When a nanosheet of HfZrSeS5 [Pm, No. 6] (2-layer) is calculated with DFT-LDA, the EA is 5.21 eV.
When the BaSeS3(100) surface [P21/m, No. 11] (film 16.3 angstroms in thickness) is calculated with PBEsol+D3(BJ), the EA is 3.70 eV.
We ran WC on the rock-salt scandium mononitride(001) surface (film 4.5 angstroms in thickness) and found that its EA is 2.94 eV.
We ran r²SCAN on the (100) surface of K3AuGe4 [Pmmn] (16.4 Å film) and found that its EA is 2.69 eV.
We ran GGA-PBE on the beta-germanium(IV) nitride(0001) surface (film 6.2 angstroms in thickness) and found that its EA is 5.20 eV.
Experimentally, MoO3 (Pnma) has an electron affinity of 6.4 eV. We ran optB88-vdW on a nanosheet of alpha-molybdenum(VI) oxide (1-layer-thick film) and found that its EA is 7.05 eV.
We ran optB88-vdW on a nanosheet of tungsten molybdenum sulfide (WMoS4) [Cm, No. 8] (1-layer-thick film) and found that its EA is 4.39 eV.
We ran PBE+D4 on a sheet of hexagonal GaTe [P63/mmc] (1 layer) and found that its EA is 3.79 eV.
When the (001) surface of CdAs [Pbca] (12.3 Å film) is calculated with DFT-LDA, the EA is 4.31 eV.
We ran HSE06@PBE on the gallium niobate(100) surface [I-4m2, No. 119] (film 7.6 angstroms in thickness) and found that its EA is 3.50 eV.
We ran DFT-LDA on the HZO(001) surface [P21/c, No. 14] (film 8.1 angstroms in thickness) and found that its EA is 3.47 eV.
When a nanosheet of tin zinc oxide (Sn3ZnO4) is calculated with r²SCAN (remark: doubtful), the EA is 2.21 eV.
In experiments on AlAs (F-43m), the electron affinity is 3.5 eV (approximate value). We ran GGA-PBEsol on the wurtzite aluminum arsenide(11-20) surface (film 10.0 angstroms in thickness) and found that its EA is 3.98 eV.
We ran revTPSS on a nanosheet of sodium hydroxide and found that its EA is 1.21 eV.
When a nanosheet of HfSn2S5Se [Cm, No. 8] (1-layer-thick film) is calculated with PBE+D3(BJ), the EA is 5.52 eV.
We ran HSE on the InGaSbAs(11-20) surface [P3m1, No. 156] (film 4.4 angstroms in thickness) and found that its EA is 3.43 eV.
When a (100)-oriented slab of silicon dioxide (≈8-Å-thick layer) is calculated with GGA-PBE, the EA is 2.49 eV.
In experiments on AlN (P63mc), the electron affinity is 1.9 eV. When the (10-10) surface of layered hexagonal AlN [P63/mmc] (5.7 Å film) is calculated with HSE06@PBE, the EA is 2.94 eV.
When the (0001) surface of ilmenite-type ZnSnO3 [R-3] (9.5 Å film) is calculated with DFT-LDA, the EA is 5.40 eV.
We ran GGA-PBEsol on the (11-20) facet of silver hafnium nitride (AgHf2N3) [R-3m, No. 166] (film 6.5 angstroms in thickness) and found that its EA is 2.73 eV.
We ran PBE0@PBE on the CuPt-ordered Ga2PAs(11-20) surface [R3m, No. 160] (film 7.8 angstroms in thickness) and found that its EA is 3.47 eV.
When the (010) surface of GeSiO4 [Cmmm] (12.3 Å film) is calculated with GGA-PBEsol, the EA is 5.49 eV.
We ran HSEsol on the sodium yttrium fluoride(11-20) surface [R-3m, No. 166] (film 5.7 angstroms in thickness) and found that its EA is 1.28 eV.
Experimentally, CdTe (zinc blende, F-43m) has an electron affinity of 4.28 eV (300 K). When the wurtzite cadmium telluride(10-10) surface (film 12.1 angstroms in thickness) is calculated with PW91, the EA is 4.13 eV.
When a (100)-oriented slab of indium aluminum nitride (In2AlN3) (ca. 10 Å thick, in the ordered crystal's own setting) is calculated with GGA-PBE, the EA is 4.37 eV.
We ran GGA-PBEsol on the Cu2GaBS4(100) surface [I-4, No. 82] (film 7.6 angstroms in thickness) and found that its EA is 4.15 eV.
We ran GGA-PBEsol on a sheet of Bi2Te3 and found that its EA is 4.61 eV.
We ran r²SCAN on the Pb2SSe(100) surface [P4/nmm, No. 129] (film 4.3 angstroms in thickness) and found that its EA is 3.07 eV.
We ran DFT-LDA on a sheet of 1T-HfSe2 [P-3m1] (2 layers) and found that its EA is 5.33 eV.
When the (010) facet of gallium aluminum nitride (Ga2AlN3) [Imm2, No. 44] (film 14.2 angstroms in thickness) is calculated with GGA-PBE, the EA is 3.73 eV.
Measurements on CdSe (P63mc) find an electron affinity of 4.95 eV (approximate value). We ran PBE+D4 on the zinc-blende cadmium selenide(110) surface [F-43m, No. 216] (film 4.3 angstroms in thickness) and found that its EA is 3.84 eV.
We ran r2SCAN+D3(BJ) on the (0001) surface of Li2MgPb [P63/mmc] (4.3 Å film) and found that its EA is 2.24 eV.